Formula & System & Theory & Remark & Shortest bond length W-F [Å] & Longest bond length W-F [Å] & Bond length W-O (to the surface) [Å] & Height above the adsorbate-free surface's top heavy atom [Å] \\
\hline
clean amorphous InGaZnO$_4$ & W atom (bonded to 6 F, and to O of the surface) of intact adsorbed WF6, coverage 0.86 per nm² & r2SCAN+rVV10 & one small patch, and a learned potential made the glass; partly dissociated, with a bond stretched by over 18%; a bond of the surface opens & 1.83 & 2.24 & 1.79 & 1.1 \\